Simulation summary

Task: estimate the OFR2 result for Ba₂N₂F (C2/c).
Answer: density of states within about 0.2 eV of the Fermi level 0.391 states/eV per atom

Task: estimate the r²SCAN result for AgAlS₂ (silver aluminum sulfide) (Pna2₁) (external pressure of 4 GPa) (remark: without LO-TO splitting).
Answer: highest zone-center phonon 488 cm-1

Q: What does r²SCAN give for In2Al2PSb3 (P3m1)?
A: The volume is 29.8 Å³/atom.

Q: What does HSE give for ordered In₀.₄Ga₀.₆N (R3m)?
A: The electron effective mass is 0.13 m_e.

Q: What does r²SCAN give for LiAg₃TiS₄ (lithium silver titanium sulfide) (P4̄3m)?
A: The static dielectric constant is 25.3.

Q: What does r2SCAN+D3(BJ) give for Hg4TeSe3 (Pm)?
A: The mean distance from Se to its 3 nearest neighbours is 2.618 Å and the mean distance from Te to its 3 nearest neighbours is 2.757 Å.

Q: What does GGA-PBEsol give for Ti₃NbN₄ (titanium niobium nitride) (Pmm2)?
A: The density of states within about 0.2 eV of the Fermi level is 0.672 states/eV per atom, the spin polarisation near the Fermi level is 4.60 %, the shear modulus (Hill average) is 178.2 GPa, the Young's modulus (Hill average) is 442.4 GPa, the largest spin moment on one atom is 0.331 μB and the Poisson's ratio (Hill average) is 0.241.

Q: What does r²SCAN give for ordered Sr₀.₅Ba₀.₅O (I4₁/amd)?
A: The calculated band gap is 2.82 eV.

Task: estimate the PET-OMAD-S (machine-learned potential) result for B31 NiSi (-1% equibiaxial strain in (100)).
Answer: energy relative to the unstrained cell 1.708 meV/atom and mean in-plane stress, positive in tension -2.300 GPa

Q: What does GGA-PBEsol give for InAlBSb3 (P3m1)?
A: The density of states within about 0.2 eV of the Fermi level is 0.113 states/eV per atom, the shear modulus (Hill average) is 27.43 GPa, the Young's modulus (Hill average) is 70.74 GPa, the elastic constant C11 is 86.51 GPa, the elastic constant C12 is 35.88 GPa and the elastic constant C13 is 33.63 GPa.

Task: estimate the GGA-PBEsol result for Pb3Si (Pmma).
Answer: volume 35.2 Å³/atom

Q: What does r²SCAN give for Mn₂OSe (P3m1) (external pressure of 1 GPa)?
A: The volume is 18.6 Å³/atom.

Q: What does PET-OMat-S (machine-learned potential) give for Nb2WB6 (R-3m)?
A: The volume is 9.2 Å³/atom.

Task: estimate the DFT-LDA result for ordered ZnS₀.₂₅Se₀.₅Te₀.₂₅ (Cmmm).
Answer: calculated band gap 0.00 eV

In experiments on unstrained ZnSe (F-43m), the band gap is 2.6 eV (0 K).
Task: estimate the HSE result for zinc-blende ZnSe (F-43m) (+4.5% uniaxial strain along [110]).
Answer: calculated smallest direct gap 2.232 eV

Q: What does GGA-PBEsol give for WNi3Cd2 (P4/mmm)?
A: The density of states within about 0.2 eV of the Fermi level is 0.569 states/eV per atom, the shear modulus (Hill average) is 69.08 GPa, the Young's modulus (Hill average) is 182.6 GPa, the elastic constant C11 is 287.9 GPa, the elastic constant C12 is 103.9 GPa and the elastic constant C13 is 136.1 GPa.